DFT results

transition-state theory on ωB97M-V//r²SCAN+rVV10 gives the reaction O-H* + Ru(cymene)(chd) → O-Ru(cymene)(chd·H)* (Ru(cymene)(chd) = (1,3-cyclohexadiene)(p-cymene)ruthenium) on amorphous Al$_2$O$_3$ with 7.2 OH/nm² (at a gas pressure of 10 Pa, in a 1.11 nm² simulation cell) (remark: r2SCAN+rVV10 missed its lab check on sticking probabilities; a lower path may exist; crowded by its periodic images; one patch of a glass that a learned potential made; the saddle may be that of another motion; the slab has a lower form) a log10 of the rate constant of the reverse reaction in s⁻¹ at 250 °C of 10.9.

transition-state theory on rev-vdW-DF2//r²SCAN+rVV10 predicts that the reaction Hf(NMe2)4 → C8H23HfN4* + H* (by C-H scission; Hf(NMe2)4 = tetrakis(dimethylamido)hafnium) at a full inhibitor layer of 3-hexyne (bound by hexyne → C6H9* + ½ H2; 3.4 per nm²) on W (110), bare (at a gas pressure of 10 Pa, in a 1.48 nm² simulation cell) (remark: not checked against measurements; a product has no bond to the surface, and might desorb; an unconfirmed saddle; with estimated vibrations) has a log10 of the rate constant of the reverse reaction in s⁻¹ at 250 °C of 3.9.

transition-state theory on optB88-vdW//r²SCAN+rVV10 gives the reaction RuO4 → RuO3* + O* at a full inhibitor layer of 1,3-dimethylimidazol-2-ylidene (bound by IMe → C5H7N2* + ½ H2; 3.4 per nm²), less one molecule per cell, on bare TiN(100) (1.78 nm² cell, gas at 10 Pa) (remark: not checked against measurements; from a constrained structure, not a true saddle; its electronic state is in doubt; other bonds change too; with estimated vibrations) a log10 of the rate constant of the reverse reaction in s⁻¹ at 250 °C of 3.2 and a log10 of the reaction probability per surface collision at 250 °C of 0.0.

transition-state theory on HSE06-D3(BJ)//r²SCAN+rVV10 gives the reaction O-H* + Ru(EtCp)2 → O-Ru(EtCp)* + EtCpH (Ru(EtCp)2 = bis(ethylcyclopentadienyl)ruthenium) on amorphous HfO$_2$ with 6.7 OH/nm² (at a gas pressure of 10 Pa, in a 1.19 nm² simulation cell) (remark: r2SCAN+rVV10 missed its lab check on sticking probabilities; one patch of a glass that a learned potential made) a log10 of the rate constant of the reverse reaction in s⁻¹ at 250 °C of 6.7 and a log10 of the reaction probability per surface collision at 250 °C of -13.3.

transition-state theory on r²SCAN+rVV10 predicts that the reaction MoO2Cl2 → MoOCl2* + O* at a full inhibitor layer of methanethiol (bound by MeSH → CH3S* + ½ H2; 7.8 per nm²), less one molecule per cell, on Mo (110), bare (at a gas pressure of 10 Pa, in a 1.54 nm² simulation cell) (remark: not checked against measurements; a higher saddle may lie on the way; the inhibitors move aside, over an unknown barrier; with estimated vibrations) has a log10 of the rate constant of the reverse reaction in s⁻¹ at 400 °C of 11.2 and a log10(r$_{fwd}$ / s⁻¹) per site at 400 °C, reverse reaction neglected of 4.2.

transition-state theory on rev-vdW-DF2//r²SCAN+rVV10 gives the reaction HfCp2Cl2 → Hf(C5H5)2Cl* + Cl* (HfCp2Cl2 = dichlorobis(cyclopentadienyl)hafnium) at a full inhibitor layer of acetic acid (bound by AcOH → C2H3O2* + ½ H2; 7.6 per nm²), less one molecule per cell, on bare Ru(0001) (1.57 nm² cell, gas at 10 Pa) (remark: not checked against measurements; a product has no bond to the surface, and might desorb; an unconfirmed saddle; with estimated vibrations) a log10 of the rate constant of the reverse reaction in s⁻¹ at 250 °C of -1.9.

transition-state theory on HSE06-D3(BJ)//r²SCAN+rVV10 predicts that the reaction [C4H9O3P]H* + HfI4 → [C4H9O3P]HfI3* + HI at a full inhibitor layer of butylphosphonic acid (bound by BuPO3H2 + OH* → PC4H10O3* + H2O; 3.4 per nm²) on amorphous SiO$_2$ with 4.1 OH/nm² (at a gas pressure of 10 Pa, in a 1.45 nm² simulation cell) (remark: not checked against measurements; a chelated product may be lower; one patch of a glass that a learned potential made; the slab has a lower form; with estimated vibrations) has a log10 of the rate constant of the reverse reaction in s⁻¹ at 250 °C of 10.5, an E$_a$ for desorption of the gaseous product (Arrhenius, 250 °C) of 0.73 eV and a decadic logarithm of the rate constant for release of the gaseous product from the surface in s⁻¹ at 250 °C of 9.2.